| Formula | Space group | System | Method | net magnetization [μB/atom] |
|---|---|---|---|---|
| MoReS3Se | P3m1 | - | DFT-PBEsol | 0.00 |
| Li4FeTe3O12 | P2 | - | PBE+U | 0.22 |
| KLiCoO2 (potassium lithium cobalt oxide) | C2/m | - | PBE+U | 0.00 |
| Zn6MnO8 (zinc manganese oxide) | Fm-3m | - | WC | 0.20 |
| NbMn2Al | Fm-3m | spins alternating (111) planes | WC | 0.00 |
| VPt2Se6 (vanadium platinum selenide) | P-3m1 | in the VSn2Se6 lattice | DFT (LDA) | 0.14 |
| MgMnSc4Se8 (magnesium manganese scandium selenide) | F-43m | - | DFT-PBEsol | 0.36 |
| VHI | P63/mmc | at a pressure of 2 GPa | DFT-r2SCAN | 1.00 |